First-principles data

Within MACE-MPA-0 (machine-learned potential), La3Ag2NiGa2Sn in Amm2 is found to have a volume per atom of 23.5 A^3/atom.
Within mBEEF, LiLaO2 in P4/nmm is found to have a volume per atom of 14.3 A^3/atom.
ScMnCl5 in C2/c was studied in DFT-r2SCAN, where its volume per atom equals 27.9 A^3/atom.
Within CHGNet 0.3.0 (machine-learned potential), K2BaIrO5 in Immm (external pressure of 8 GPa) is found to have a volume per atom of 15.1 A^3/atom.
Within DFT-r2SCAN, HgMg2S2Se in P3m1 is found to have a volume per atom of 24.8 A^3/atom.
Within DFT-PBEsol, Co4Pd3Ni3 in P3m1 (-1% uniaxial deformation along [11-20]) is found to have a volume per atom of 11.8 A^3/atom.
CsCl-type RhAl (under biaxial strain of +0.75% in the (001) plane) was studied in DFT-r2SCAN, where its volume per atom equals 13.3 A^3/atom.
Ba2CdB2O6 in R-3m was studied in DFT-PBEsol, where its volume per atom equals 13.4 A^3/atom.